Computed values

At the RPBE level, Cu diffusion along the coincidence interface of Ru(0001) with TiN(001) (periodic interface cell with 16:11 surface cells, 4.3° between the lattices, TiN strain 3.1% × -0.2%) (remark: the same calculation in r2SCAN missed its lab check; an idealized interface) shows an E_seg relative to the most stable bulk Ru site (negative = bound) of -1.22 eV.